compound, case, method, remark, result
"initially bare Al(111), then modified (added Br: 3.6 per nm²)", "recoil ejection of AlBr from the surface, kick along the outward normal to the group AlBr as a whole, which has 6 Al-Al bonds to the surface and whose Al lies 2.35 Å below the highest atom, 0.83 nm² cell at 0 K, one trajectory after a recoil of 2.862 eV", r2SCAN molecular dynamics, -, force pulling the AlBr fragment back toward the surface at 23.44 fs 0.49 eV/Å; force pulling the AlBr fragment back toward the surface at 46.82 fs 1.14 eV/Å; force pulling the AlBr fragment back toward the surface at 74.09 fs 1.50 eV/Å; force pulling the AlBr fragment back toward the surface at 105.25 fs 1.33 eV/Å; force pulling the AlBr fragment back toward the surface at 152 fs 0.64 eV/Å; force pulling the AlBr fragment back toward the surface at 222.13 fs 0.21 eV/Å
bare Pd(111) surface, "C atom (in C5MoO5; bonded to O and Mo) of reacted Mo(CO)6 (split into C5MoO5 (on Pd) and CO (on Pd)), at a coverage of 0.95/nm²", RPBE ΔSCF on r2SCAN+rVV10 geometries, "its lab check passed, but had no case like this; other products may be lower; a charge-transfer final state, so the main line may lie higher", "C 1s core-level binding energy (CLBE, Fermi-level reference, aligned to one measured peak) 285.40 eV"
amorphous Ga-Zn oxide (Ga:Zn = 5:1), "O vacancy holding one H (charge 0; as H on metal; the missing O was bonded to 2 Ga and 2 Zn; nearest metals Zn at 1.8 Å, Ga at 1.9 Å, Ga at 2.0 Å, Zn at 2.2 Å and Ga at 3.3 Å)", DFT-r2SCAN, not checked against measurements; a learned potential made the glass; it may ionize in a larger cell; this form is never the stable one in HSE06, "standard deviation of the full EPR spectrum due to In, Ga and H hyperfine splittings 156.6 mT; residual In, Ga and H hyperfine-induced ESR width without the dominant nucleus (SD of the full spectrum about its centre) 12.7 mT; spin delocalization (participation ratio, fraction of the ~170-atom cell) 0.024"
second intermediate formed when OH⁻ cleaves the Si-Si bond of Si(SiH3)F2-SiH3 (cluster model of silicon) in water, "6 further explicit waters, etchant at 1 mol/L, associative path; at this point: with the bond broken and a new group on the center", ωB97M-V/SMD//B3LYP-D4, -, IAO atomic charge at the Si centre 1.62 e; IAO atomic charge on the departing Si atom -0.28 e; Si-O WBO (newly formed bond) 0.82
reaction 5 MoH2Cp2(g) + 3 SiCl4(g) + 28/3 H2(g) → Mo5Si3(s) + 50/3 CH3CCH(g) + 12 HCl(g), -, CCSD(T) with measured sublimation enthalpies and rev-vdW-DF2's formation energy of the solid, -, heat of reaction at 298 K (ΔH) 23.46 eV
the reaction Si2H6* → SiH3SiH2* + H* on Ru/Si-terminated CsCl-type RuSi(110) precovered with 7.2 Cl per nm², 0.97 nm² cell, rev-vdW-DF2, "this method missed its lab check on clean surfaces' barriers; the surface itself rearranges; the layer rearranges into a higher form than its reference, and a lower one may exist", "reaction barrier measured from the adsorbed reactant 0.83 eV; ΔΔE_TS (covered − clean, each vs. gas phase) 1.34 eV"
beta-trisilicon tetranitride, "C-Mg pair (CSi–MgSi), charge -1, spin 1/2, about C1 symmetry, nucleus: N with 2 Si at 1.70 Å, with the most spin", r2SCAN on HSE06 geometries, -, e²Qq/h (¹⁴N) 3.99 MHz; net unpaired spin inside the atomic Voronoi polyhedron 0.626 electrons
amorphous InGaZnO_x (In/Ga/Zn molar ratio 2/3/1), "Ga atom (bonded to 4 O; 3.51 Å from the defect) at an O vacancy holding two H (charge 0; as two H on metals; the missing O was bonded to 2 In and 1 Ga; nearest metals Ga at 1.8 Å, In at 2.1 Å, In at 2.5 Å, Ga at 3.0 Å and Zn at 3.0 Å)", HSE06 on r2SCAN geometries, "such values missed their lab check; a learned potential made the glass; the sign means little, as η is near 1", gallium-71 quadrupolar coupling C_Q 13.2 MHz